Computed values

a free-standing (100) film of 6 cation layers cut from antipolar orthorhombic (Pbca) ZrO2, indexed on a 10.1 × 5.3 × 5.1 Å cell, at -3% biaxial strain, bare / HSE06 on r²SCAN+rVV10 geometries (remark: this method missed its lab check; it may have no barrier to the lower form; only metastable; the k-mesh can miss a band edge) / bulk-referenced ionization potential on the side with the higher vacuum level: 8.84 eV / IE from the bulk valence band edge (lower-E_vac face): 8.79 eV